Simulation summary

When TiIn2AlO6 in R3 ((0001)-plane biaxial strain: +1%) is calculated with MACE-MPA-0 (machine-learned potential), the energy relative to the unstrained structure is 2.214 meV/atom and the half-trace of the in-plane stress tensor (compression negative) is 3.145 GPa.
When WMo8 in I4/mmm is calculated with PET-OMat-S (machine-learned potential), the Voigt–Reuss–Hill shear modulus is 114.8 GPa, the Hill-averaged Young's modulus is 298.9 GPa, the C11 is 443.1 GPa, the C12 is 156.9 GPa, the C13 is 156.4 GPa and the C33 is 443.4 GPa.
We ran LDA on rhombohedral boron nitride and found that its electron effective mass m* is 0.50 m₀.
We ran GGA-PBEsol on Ru3Ni in Pmm2 and found that its volume per atom is 12.7 A^3/atom.